DFT results

Q³ α-cristobalite SiO2(101) surface (4.9 SiOH nm⁻²), cell's unreacted O-H bonds (4, held in place) around the step Mo(CO)6 → Mo(CO)5* + CO, 1.6 nm² supercell by PBEsol Born charges (remark: not checked against measurements; the product may have lower forms; rough, from few k-points) → summed infrared intensity of their stretches (after the step, field normal to the surface) 27 km/mol